{"compound": "3-fold coordinated VO with neighboring Ti and Sr in HfO2 for Δμ(O) = −2 eV", "method": "HSE06", "remark": "Fermi level 2 eV below the conduction edge", "defect formation energy [eV]": 1.85}
{"compound": "monovacancy in ZrO2 (CN = 4 site, Δμ(O) = −1.85 eV)", "method": "VASP (PBEsol, Makov-Payne)", "remark": "Fermi level 2 eV below the conduction edge", "defect formation energy [eV]": 2.55}